First-principles data

We ran DFT (r2SCAN) on Ca6PtAg (Amm2, No. 38) and found that its principal component of the electric field gradient at the silver site is 3.43 ×10²¹ V/m² and its η of the EFG at Ag is 0.33.

When Y2Sc2Rh (C2/c, No. 15) is calculated with DFT (r2SCAN), the principal component of the electric field gradient at the yttrium site is -4.54 ×10²¹ V/m², the η of the EFG at Y is 0.48, the principal component of the electric field gradient at the scandium site is 2.66 ×10²¹ V/m², the η of the EFG at Sc is 0.49, the Sc quadrupolar coupling magnitude is 14.2 MHz and the highest ν_NQR(Sc) is 2.96 MHz.

When Li3CmSe3 (R-3, No. 148) is calculated with DFT (r2SCAN), the principal component of the electric field gradient at the lithium site is -0.029 ×10²¹ V/m², the η of the EFG at Li is 0.35, the Li quadrupolar coupling magnitude is 0.028 MHz, the highest ν_NQR(Li) is 0.014 MHz, the principal component of the electric field gradient at the selenium site is 3.04 ×10²¹ V/m² and the η of the EFG at Se is 0.54.

We ran DFT (r2SCAN) on Hf2TlC (P6_3/mmc, No. 194) and found that its principal component of the electric field gradient at the carbon site is 0.19 ×10²¹ V/m² and its η of the EFG at C is 0.00.

When YSc2MgGa4 (R-3m, No. 166) is calculated with DFT (r2SCAN), the principal component of the electric field gradient at the yttrium site is -2.47 ×10²¹ V/m², the η of the EFG at Y is 0.00, the principal component of the electric field gradient at the scandium site is 0.18 ×10²¹ V/m², the η of the EFG at Sc is 0.00, the Sc quadrupolar coupling magnitude is 0.956 MHz and the highest ν_NQR(Sc) is 0.205 MHz.

When KNaCe2Br8 (P2/m, No. 10) is calculated with r2SCAN+U, the principal component of the electric field gradient at the potassium site is 1.08 ×10²¹ V/m², the η of the EFG at K is 0.57, the K quadrupolar coupling magnitude is 1.58 MHz, the highest ν_NQR(K) is 0.831 MHz, the principal component of the electric field gradient at the sodium site is 0.75 ×10²¹ V/m² and the η of the EFG at Na is 0.26.

When AgIn(SO4)2 (R-3, No. 148) is calculated with DFT (r2SCAN), the principal component of the electric field gradient at the silver site is 2.33 ×10²¹ V/m², the η of the EFG at Ag is 0.00, the principal component of the electric field gradient at the indium site is -2.29 ×10²¹ V/m², the η of the EFG at In is 0.00, the In quadrupolar coupling magnitude is 42.8 MHz and the highest ν_NQR(In) is 7.13 MHz.

We ran DFT (r2SCAN) on Li4PbPtO6 (C2, No. 5) and found that its principal component of the electric field gradient at the lead site is 12.1 ×10²¹ V/m² and its η of the EFG at Pb is 0.30.

We ran DFT (r2SCAN) on Ca2Rh5Ga2Ge (P4/mbm, No. 127) and found that its principal component of the electric field gradient at the calcium site is 3.45 ×10²¹ V/m², its η of the EFG at Ca is 0.95, its Ca quadrupolar coupling magnitude is 3.41 MHz, its highest ν_NQR(Ca) is 0.658 MHz, its principal component of the electric field gradient at the gallium site is 1.01 ×10²¹ V/m² and its η of the EFG at Ga is 0.17.

When La3BiTe2 (Immm, No. 71) is calculated with r2SCAN+rVV10, the principal component of the electric field gradient at the bismuth site is 3.54 ×10²¹ V/m², the η of the EFG at Bi is 0.68, the Bi quadrupolar coupling magnitude is 36.1 MHz, the highest ν_NQR(Bi) is 5.78 MHz, the principal component of the electric field gradient at the tellurium site is 0.62 ×10²¹ V/m² and the η of the EFG at Te is 0.50.

We ran DFT (r2SCAN) on Y2Co2Al (C2/c, No. 15) and found that its principal component of the electric field gradient at the aluminum site is -1.91 ×10²¹ V/m², its η of the EFG at Al is 0.34, its Al quadrupolar coupling magnitude is 6.78 MHz and its highest ν_NQR(Al) is 1.99 MHz.

We ran DFT (r2SCAN) on Zn2In3Ga9 (Immm) and found that its principal component of the electric field gradient at the zinc site is 2.05 ×10²¹ V/m², its η of the EFG at Zn is 0.35, its Zn quadrupolar coupling magnitude is 6.05 MHz and its highest ν_NQR(Zn) is 1.77 MHz.